K2Y2SO3 in No. 6
functional: DFT (PBEsol)
average nearest-neighbor distance around S (CN = 3): 2.706 angstrom
average nearest-neighbor distance around O (CN = 3): 2.302 angstrom

In4Se3S in P21
functional: DFT (PBEsol)
average nearest-neighbor distance around S (CN = 3): 2.564 angstrom
average nearest-neighbor distance around Se (CN = 3): 2.679 angstrom

Bi2Se2S in No. 62
functional: DFT (PBEsol)
average nearest-neighbor distance around S (CN = 3): 2.735 angstrom

Hf3ZrTeS4Se3 in Cm
functional: r²SCAN+D3(BJ)
average nearest-neighbor distance around S (CN = 3): 2.553 angstrom
average nearest-neighbor distance around Te (CN = 3): 2.887 angstrom